Computed values

When CeIr3 (R-3m) (+0.8% uniaxial strain along [11-20]) is calculated with BEEF-vdW, the near-Fermi-level density of states (DOS, window half-width ≈ 0.4 eV) is 1.922 states/eV per atom, the ΔE vs. the undeformed cell is 0.631 meV per atom and the axial stress under uniaxial loading (tensile positive) is 1.203 GPa.
When NiGe2SeTe2 (I4/mmm) is calculated with PET-OMat-S (machine-learned potential) (remark: not the ground state), the bulk modulus K is 46 GPa.